Simulation summary

Q: What does r2SCAN meta-GGA give for a dilute Cu dopant in Ti4AgC3 in P6_3/mmc, hexagonal?
A: The solution enthalpy ΔH_sol of copper is 0.41 eV, the solution enthalpy ΔH_sol of Cu at the solid solubility limit is 0.44 eV, the ΔV per Cu atom is -3.5 Å³ and the solution enthalpy difference (at saturation minus from the element) is 0.04 eV.

Task: estimate the r2SCAN meta-GGA result for a dilute Cu dopant in TbTa2Os2 in I4/mmm, tetragonal.
Answer: solution enthalpy ΔH_sol of copper 1.04 eV, solution enthalpy ΔH_sol of Cu at the solid solubility limit 1.33 eV, ΔV per Cu atom -2.4 Å³ and solution enthalpy difference (at saturation minus from the element) 0.30 eV